With PBE, we obtain for ZrGa2-type TiAl2 (ε_[010] = +1%, uniaxial) (remark: without LO-TO splitting) a highest optical phonon frequency at Γ of 347 1/cm.

Calculations on YInN2 (space group P4/nmm) (-0.75% biaxial strain in the (001) plane) with MACE-MPA-0+D3(BJ) (machine-learned potential) yield a volume of 13.6 A^3/atom.

With rigid-ion Morse (force field), we obtain for cubic Ge1 O4 Ti1 (space group F-43m, no. 216) (-4.5% (001) biaxial strain) a volume of 21.4 A^3/atom.

With PBE+U, we obtain for orthorhombic Ca1 Fe1 Ge1 O4 (space group Pnma, no. 62) a volume of 13.6 A^3/atom.

Calculations on cubic Ca1 Ga2 (space group Fd-3m, no. 227) with PET-OMat-S (machine-learned potential) yield a volume of 21.3 A^3/atom.

Calculations on orthorhombic Ga1 In1 Te2 (space group I222, no. 23) (3 GPa) with mBJ (remark: doubtful: the gap is so narrow that the bands may be crossed or inverted) yield a calculated Eg (direct) of 0.120 eV.

Calculations on ScInN2 (space group P4/mmm) with PBE yield an E_f of -0.73 eV atom⁻¹.

With Stillinger-Weber (force field), we obtain for rhombohedral Hg5 Se2 Te3 (space group R3m, no. 160) (ε_biax = +3% in the (001) plane, all other strains zero) (remark: without LO-TO splitting) a highest optical phonon frequency at Γ of 191 1/cm.

Calculations on trigonal Mo1 N2 Nb1 (space group P-3m1, no. 164) with r2SCAN yield a mean density of states in a window of roughly ±0.2 eV centred on EF of 0.380 states/eV per atom and a mean magnitude of the group velocity on the Fermi surface of 6.267 10⁵ m/s.

With PBEsol, we obtain for tetragonal Cl6 Cs2 Ge1 Sn1 (space group P4/mmm, no. 123) (8 GPa) a unit-cell edge length a of 5.042 angstrom, a lattice parameter c of 10.05 angstrom, a mass density of 4.356 g/cc, a mean distance to the closest neighbouring atom of 2.695 angstrom and a mean distance between the cesium site and the 12 closest atoms of 3.561 angstrom.

Calculations on trigonal As1 Br1 Cd2 (space group P3m1, no. 156) (at the lattice parameters of Cd2AsI) with PET-OMAD-S+D3(BJ) (machine-learned potential) yield a shear modulus (VRH average) of 8.06 GPa, a VRH-averaged elastic modulus E of 21.23 GPa, a C11 of 61.82 GPa, a C12 of 35.20 GPa, a C13 of 7.08 GPa and a C33 of 13.11 GPa.

Calculations on orthorhombic O6 Pb2 Ti1 Zr1 (space group Pmm2, no. 25) with LDA yield a volume of 13.1 A^3/atom.